We ran DFT-r2SCAN on NiMnV2 (P4/mmm) (remark: doubtful: it includes the strain energy of another functional's geometry) and found that its E_form is -0.05 eV atom⁻¹.